Calculated properties

[DFT (PBEsol)] double perovskite Cs₂AgAuCl₆ (I4/mmm, #139), F dopant on a Cl site (next to 1 Ag), 1/24 substitution: energy of substitution = -0.94 eV
[DFT (PBEsol)] monoclinic Sr₃PdCu(100) (P2₁/m, #11), film 14.1 angstroms in thickness: D(E) averaged from about 0.2 eV below to about 0.2 eV above EF = 0.514 states/eV per atom
[DFT (PBEsol)] hexagonal BaCu₂Al₃ (P6/mmm, #191), neutral Cu vacancy, 36-atom simulation cell: D(E) averaged from about 0.4 eV below to about 0.4 eV above EF = 0.408 states/eV per atom
[HSE06 hybrid DFT] NaSr2Ta3O9 (P-3m1), neutral Ta vacancy (site 2 of 2), 30-atom cell, from the pure elements (remark: doubtful: it includes the strain energy of another functional's geometry): E_f = 5.31 eV
[HSE06 hybrid DFT] orthorhombic SrMg₅In₂(010) (Immm, #71), film 13.0 angstroms in thickness (remark: doubtful: it includes the strain energy of another functional's geometry): E_surf = 0.63 J m-2
[HISS] tetragonal V₅S₄(101) (I4/m, #87), film 5.9 angstroms in thickness: computed VBM–CBM gap = 0.00 eV
[r2SCAN meta-GGA] Nb3MoAl2C2 (P3m1), (11-20) surface, 4.6 Å film: E_surf = 2.61 J m-2
[DFT (PBEsol)] layered LiNbO₂, Pt dopant on a Nb site, 1/8 substitution (remark: doubtful): total magnetic moment per cell = 0.098 Bohr magnetons, maximum site-projected spin moment = 0.009 Bohr magnetons
[DFT (PBEsol)] tetragonal Ni₂ZrGe₂ (P4/nmm, #129): lowest optical-branch frequency at the BZ center (negative for an imaginary mode) = 79.70 1/cm
[DFT (PBEsol)] rhombohedral La₆RuIr₂Rh (R3, #146), Hf dopant on a La site (site 2 of 2), 1/18 substitution: energy of substitution = 0.41 eV
[optB88-vdW] monoclinic HfSeTe (C2/m, #12), neutral H interstitial, 36-atom simulation cell: D(E) averaged from about 0.4 eV below to about 0.4 eV above EF = 0.215 states/eV per atom
[r2SCAN meta-GGA] tetragonal Ag₂In₂Sn (P4/mbm, #127) (remark: doubtful): D(E) averaged from about 0.2 eV below to about 0.2 eV above EF = 0.437 states/eV per atom